formula; system; method; remark; 200 °C forward rate constant, log10(k/s⁻¹); 300 °C forward rate constant, log10(k/s⁻¹); 400 °C forward rate constant, log10(k/s⁻¹); log₁₀(k_−1/s⁻¹), reverse step, per site with θ = 1 for each reacting adsorbate, T = 300 °C
elementary step acac* → CH3C(O)CHC(CH2)O* + H* on the (0001) surface of cobalt; acac: acetylacetonate; harmonic transition-state theory on optB88-vdW//rev-vdW-DF2; the same calculation in rev-vdW-DF2 missed its lab check on barriers; 4.8; 6.3; 7.4; 5.4